| Crystal | Symmetry | System | Method | Remark | Result |
|---|---|---|---|---|---|
| Sb on Mo's site in free-standing monolayer 2H-MoSe2 | - | - | dielectric-dependent range-separated hybrid r2SCAN | such values missed their lab check | (+/0) defect level above the top of the valence band 0.47 eV; (+/0) defect level below the bottom of the conduction band 1.97 eV; charge-state transition energy E(+1/0) on the absolute vacuum scale -5.52 eV; (0/-) defect level above the top of the valence band 1.25 eV; (0/-) defect level below the bottom of the conduction band 1.18 eV; charge-state transition energy E(0/-1) on the absolute vacuum scale -4.73 eV |
| amorphous InGaZnO4 | - | nearest metal to an H on metal at an O vacancy holding two H (charge 0) | HSE06 ΔSCF on r2SCAN geometries | not checked against measurements; a learned potential made the glass; some sites include a lasting rearrangement of the glass | Ga 2p BE shift vs. the defect-free film's Ga mean (average of 7 Ga sites) 0.08 eV; lowest Ga 2p chemical shift from the mean gallium binding energy in the defect-free film (7 sites where the atom is gallium) -0.33 eV; Ga 2p core-level shift (CLS) from the mean Ga 2p BE of the defect-free film, maximum across the 7 sites that are Ga 0.32 eV; Ga 2p ΔBE spread (1σ over the 7 selected sites that are Ga) 0.23 eV; In 3d BE shift vs. the defect-free film's In mean (average of 8 In sites) 0.02 eV; lowest In 3d chemical shift from the mean indium binding energy in the defect-free film (8 sites where the atom is indium) -0.30 eV |
| amorphous SiO₂ surface with an OH density of 4.1 nm⁻² | - | bis(cyclopentadienyl)cobalt adsorbed on a full inhibitor layer of acetic acid (bound by AcOH + OH* → C2H3O2* + H2O; 3.4 per nm²), in-plane cell area 1.45 nm², pressure of the gas 10 Pa | transition-state theory on HSE06-D3(BJ)//r2SCAN+rVV10 | not checked against measurements; one patch of a glass that a learned potential made; the slab has a lower form; with estimated vibrations | log10 of the fractional coverage of physisorbed or chemisorbed intact molecules in equilibrium with the gas at 250 °C, not counting reactions -6.9 |
| the aqueous cleavage of the Ge-O bond of Ge(OH)3-OSi(OH)3 (a cluster model of SiGe's oxide) by HF2⁻ | - | 3 further explicit waters, etchant at 1 mol/L, associative path | PBE0-D3(BJ)/SMD//B3LYP-D4 | this method missed its lab check | Gibbs energy change ΔG for forming the prereaction complex from the separated reactants at 25 °C -8.3 kJ/mol; first transition-state free energy referenced to the reactants at infinite separation (germanium–fluorine bond formation, 25 °C) 14.4 kJ/mol; ΔG(INT) vs. separated reactants (adduct, 25 °C) 2.2 kJ/mol; ΔG‡ of the second TS (Ge–O scission with H transfer, 25 °C) measured from the separated reactants 19.7 kJ/mol; ΔGPC relative to isolated reactants (T = 25 °C) -16.3 kJ/mol |
| HfO₂-on-silicon system with (001) substrate orientation | - | O atom (bonded to 4 Hf at 2.07 to 2.42 Å; 4.0 Å from the defect's centre; 2.9 Å into the amorphous HfO2 from the interface) at a Si dangling bond (backed by three Si) with Sb in place of the Si (charge 0; 0.3 Å into the Si from the interface) in a stack | PBEsol ΔSCF on HSE06 geometries | atoms' shifts narrowly missed their lab check; one small model of the interface | O 1s chemical shift relative to the same atom in the absence of the defect -0.06 eV; O 1s ΔBE, initial-state part (with defect minus without, same atom) -0.03 eV; final-state term of ΔEB(O 1s) relative to the same atom in the defect-free model -0.03 eV |
| a-In–Ga–Zn–O with cation ratio In:Ga:Zn = 5:1:6 | - | O atom (bonded to 1 In, 1 Ga and 2 Zn; 3.79 Å from the defect) at interstitial H (charge +1; as a hydroxyl; nearest metals Zn at 2.6 Å, Ga at 2.7 Å, Zn at 2.8 Å, Zn at 2.8 Å and In at 2.9 Å) | r2SCAN | such values missed their lab check; a learned potential made the glass | ¹⁷O QCC (C_Q) -1.87 MHz; EFG asymmetry parameter η 0.21 |
| H at the symmetric (101̄3)[12̄10] tilt GB in Ru (hcp) | - | interstitial occupancy, solute areal density of 4.5×10¹⁴ cm⁻² | PBEsol + Landauer transport | the same calculation in r2SCAN missed its lab check on pure metals' clean boundaries; may not be converged | added area-specific resistance vs. the undoped boundary 0.026 fΩ m²; areal resistance 0.347 fΩ m²; mean electron reflection probability 37.7 %; Landauer conductance per unit area 1.088 ×10¹⁵ S/m² |
| gaseous IrMe(CO)3 | - | name: tricarbonyl(methyl)iridium | binary-encounter-Bethe (BEB) theory on Hartree-Fock orbitals with an ωB97M-V threshold | not checked against measurements; Hartree-Fock's electronic state may differ from DFT's | total electron impact ionisation cross-section at 70 eV 16.1 Å²; total electron impact ionisation cross-section at 100 eV 16.2 Å²; total electron impact ionisation cross-section at 200 eV 13.5 Å²; total electron impact ionisation cross-section at 500 eV 8.27 Å²; total electron impact ionisation cross-section at 1000 eV 5.11 Å² |
| trigonal Pt₂Ga₃ | P3̄m1 | r2SCAN-optimized geometry | LAK + Boltzmann transport with a constant mean free path | the same calculation in r2SCAN missed its lab check | low-field Hall coefficient R0 for H ∥ a at T = 295 K 3.97 ×10⁻¹⁰ m³/C; low-field ordinary Hall coefficient RH at 295 K for B ∥ c 4.59 ×10⁻¹⁰ m³/C; ordinary Hall effect (OHE) coefficient averaged over orientations at 295 K (weak field, negative for electrons) 4.18 ×10⁻¹⁰ m³/C |
| Sn-alloyed polar Pca2₁ HfO₂ with Sn on 3.12% of cation sites | - | unstressed, disorder represented by a single Hf₃₁SnO₆₄ quasirandom cell | HSE06 | not checked against measurements | theoretical E_gap (counting any defect levels) 5.6 eV |
| CH2OH adsorbed on Mo(110) precovered with 4.5 N(CH3)2 per nm² | - | 1.12 nm² cell | rev-vdW-DF2 | the layer rearranges into a higher form than its reference, and a lower one may exist | nearest-neighbour C_ads–Mo_surf distance 2.26 Å; nearest-neighbour H_ads–Mo_surf distance 2.04 Å; nearest-neighbour O_ads–Mo_surf distance 2.29 Å; longest carbon-hydrogen bond length in the adsorbate 1.15 Å; C–O bond distance in the adsorbate 1.49 Å; O–H bond distance in the adsorbate 0.98 Å |
| ZnTe | - | hafnium replacing zinc (Hf_Zn) | r2SCAN+rVV10 with HSE06 band edges | spin-orbit coupling matters here, and is left out; less sure for a partly filled d or f shell | (2+/+) defect level above the top of the valence band 1.00 eV; (2+/+) defect level below the bottom of the conduction band 1.32 eV; (+/0) defect level above the top of the valence band 1.59 eV; (+/0) defect level below the bottom of the conduction band 0.74 eV |
| a-WO₃ surface (4.1 OH nm⁻²) representing the native oxide of tungsten | - | reaction O-H* + Ru(C6H6)(chd) → O-Ru(chd)(C6H6·H)* (Ru(C6H6)(chd) = (benzene)(1,3-cyclohexadiene)ruthenium), simulation cell cross-section 1.46 nm² | optB88-vdW//r2SCAN+rVV10 | r2SCAN+rVV10 missed its lab check on barriers; a lower path may exist; one patch of a glass that a learned potential made | reaction barrier from the adsorbed state 1.04 eV; apparent activation energy relative to the separated reactants -0.11 eV |
| F-terminated Si(111) with one F per top-layer Si atom | - | etch step (*Si)3Si• + CH3Cl(g) → (*Si)3SiCl + CH3(g) (the dangling bond taking Cl from CH3Cl), 1.15 nm^2 surface supercell | r2SCAN+rVV10 | this method missed its lab check on barriers; semilocal DFT tends to lower or remove radicals' barriers | energy barrier from the adsorbed state 0.22 eV; ETS relative to the separated reactants -0.11 eV; transition-state energy relative to the adsorbed products 0.53 eV; overall activation barrier including product desorption (maximum energy increase from any state to a subsequent one) 0.22 eV |
| gaseous ZrCp2 | - | name: bis(cyclopentadienyl)zirconium | PBE0-D3(BJ)//ωB97X-D3(BJ) | not checked against measurements | ionization energy without geometry relaxation 5.34 eV; adiabatic ionization potential 5.25 eV; vertical electron affinity EA_v 0.35 eV; EA_ad 0.43 eV; anion vertical electron detachment energy (VEDE) 0.38 eV |
| α-quartz GeO2 | P3121 | interstitial Ti | r2SCAN with HSE06 band edges | a lower state may be missing; a further charge may be stable | highest thermodynamically stable charge state 4 e; minimum stable charge state 0.00 e |
| gas-phase dissociative electron attachment e⁻ + IrCp(C2H4)(CO) → Ir(C2H4)(CO) + Cp⁻ | - | - | B2GP-PLYP-D3(BJ)//ωB97X-D3(BJ) | not checked against measurements | Eth (thermochemical, 0 K) 2.59 eV |
| initially bare amorphous HfO2, after adsorbing 7.5 HCl per nm² | - | 1.20 nm² cell | r2SCAN+rVV10 | a rebuilt layer, which a real surface needn't reach; one patch of a glass that a learned potential made | energy of the highest occupied electronic state in the slab's upper half, with the vacuum level at zero -6.75 eV; CBM of the slab's upper half vs. vacuum -3.30 eV |
| bare Ta(110) | - | ordered monolayer of the thiol C4H10S (R-SH → RS* + ½ H2, R = butyl) | optB88-vdW on rev-vdW-DF2 geometries | this kind of calculation missed its lab check | SAM packing density with the lowest energy per adsorbate (3.72 vs 4.35 vs 5.21) 3.72 molecules/nm² |
| adlayer of IrCp on Ir(211) | - | cell cross-section 1.09 nm^2 | rev-vdW-DF2 | - | work function at a coverage of 0.9 per nm² 4.44 eV; layer-averaged Bader charge of the adsorbates at a surface density of 0.9 nm⁻² 0.30 e; work function at a coverage of 1.8 per nm² 3.86 eV; layer-averaged Bader charge of the adsorbates at a surface density of 1.8 nm⁻² 0.22 e; work function at a coverage of 2.7 per nm² 3.60 eV; layer-averaged Bader charge of the adsorbates at a surface density of 2.7 nm⁻² 0.13 e |
| 4H-SiC | - | silicon vacancy next to fluorine replacing carbon (V_Si–F_C), at the hexagonal C site and the quasi-cubic Si site, total magnetic moment 0 μB (charge -1) and 1 μB (charge -2), metastable state of charge -2 | r2SCAN | a lower electronic state was found; such values missed their lab check | 0 K emission peak width (FWHM) for capture of a VBM hole by the -2 charge state 0.39 eV |
| orthorhombic IrSi | Pnma | Ir_Si–V_Si defect complex | r2SCAN | this method missed its lab check on diffusion in compounds; the perfect crystal would probably distort at 0 K; a lower path may exist; the crystal distorts easily, so it may depend on the cell | Em (∥ a) 1.66 eV; activation energy for a-axis migration, measured from the lowest-lying metastable configuration on the path 1.63 eV; activation energy for migration along [001] 1.66 eV; migration barrier along the c axis relative to the lowest metastable state on the path 1.63 eV |
| polar orthorhombic (Pca21) ZrO2 with Ce on 9.38% of the cation sites | - | stress-free, one quasi-random Zr29Ce3O64 cell, single domain, axis 1 the long one and 3 along the polarization as counted from fluorite | r2SCAN | not checked against measurements | e33 piezoelectric coefficient -1.60 C/m²; e31 piezoelectric coefficient -1.84 C/m²; e32 piezoelectric coefficient -1.83 C/m²; e15 piezoelectric coefficient -0.25 C/m²; e24 piezoelectric coefficient 0.74 C/m² |
| one Ti atom on free-standing monolayer h-BN with a Stone-Wales defect | - | where it lands from above | r2SCAN+rVV10 | the atom heals the defect | Bader charge of Ti 0.92 e; Ti magnetic moment (Hirshfeld) 1.89 μB; total magnetisation 2 μB; nearest-neighbor Ti–N distance 2.18 Å; nearest-neighbor Ti–B distance 2.19 Å |
| AlF₃ on hydroxylated α-Al₂O₃(0001) with 15.3 bridging OH per nm² | - | adsorbed without dissociation, 0.73/nm² | r2SCAN+rVV10 | - | shortest interfacial Al-O bond, adsorbate Al to substrate O 1.82 Å; shortest O-H···F hydrogen bond length, from surface H to acceptor F 1.82 Å; largest change in Al-F bond length on adsorption 0.054 Å |
| gas-phase dissociation Fe(C2Me2)(CO)3 → Fe(CO)3 + MeC≡CMe | - | C2Me2: 2-butyne | ωB97M-V//ωB97X-D3(BJ) | not checked against measurements; the double hybrid and the other functionals disagree | bond cleavage energy at 0 K 1.63 eV |
| AlH(CH₃)₂Cl* dissociation into AlH(CH₃)Cl* and CH₃* on the Al/Sc-terminated Al₃Sc(111) surface | - | - | rev-vdW-DF2 | this method missed its lab check | energy barrier for the surface reaction from the adsorbed initial state 0.88 eV |
| gaseous Mo(C2H4)(CO)⁻ | - | doublet, anion of: carbonyl(ethylene)molybdenum | ωB97M-V//ωB97X-D3(BJ) | a ground state's spin is unsure | electronic energy of the sextet relative to the doublet -0.02 eV; electronic energy of the S = 3/2 state relative to the S = 1/2 state -0.01 eV |
| orthorhombic HfAs₂ | Pnma | r2SCAN-relaxed structure, b < a < c | PBEsol + Boltzmann transport with a constant relaxation time | the same calculation in r2SCAN missed its lab check on Hall coefficients for a constant mean free path; a component's sign depends on the scattering that is assumed; so anisotropic that a polycrystal's value can lie far from the mean | low-field Hall coefficient R0 for H ∥ a at T = 295 K 82.3 ×10⁻¹⁰ m³/C; low-field Hall coefficient R0 for H ∥ b at T = 295 K -33.8 ×10⁻¹⁰ m³/C; low-field ordinary Hall coefficient RH at 295 K for B ∥ c 19.2 ×10⁻¹⁰ m³/C; ordinary Hall effect (OHE) coefficient averaged over orientations at 295 K (weak field, negative for electrons) 22.6 ×10⁻¹⁰ m³/C |
| decomposition of adsorbed Al(N(CH₃)₂)Cl to adsorbed AlCl and N(CH₃)₂ on the aluminum-terminated (110) surface of γ-TiAl | - | - | r2SCAN+rVV10//rev-vdW-DF2 | this method puts whole depositions too far uphill; the slab's lower magnetic state isn't used | reaction energy with each species adsorbed separately 0.47 eV |
| gas-phase reaction CH3CH(OH)CH2NCH2 → CH3C(CH2)OH + CH2NH | - | - | CCSD(T)//PBE0-D3(BJ) | not checked against measurements | heat of reaction, ΔH, at 298 K 63.7 kJ/mol |
| bare Mo(110) versus dried amorphous SiO2, with strained, exposed Si and 1.4 free OH per nm² | - | initial uptake of MoOCl4 with no inhibitor, precursor pressure of 10 Pa | transition-state theory on rev-vdW-DF2//r2SCAN+rVV10 (no better than guessing on published processes) | this method missed its lab check on sticking probabilities; first steps on ideal surfaces, not a film's selectivity; one patch of a glass that a learned potential made; the limits are for a further step that takes 1 s or no time; the slab has a lower form; this approach missed its lab check on selectivity; uptake on Mo(110) may be too high; uptake on dried SiO2 may be too high | lower limit of log10 of the uptake rate on Mo(110) over that on dried SiO2 (550 °C) 0.0; upper limit of log10 of the uptake rate on Mo(110) over that on dried SiO2 (550 °C) 1.2 |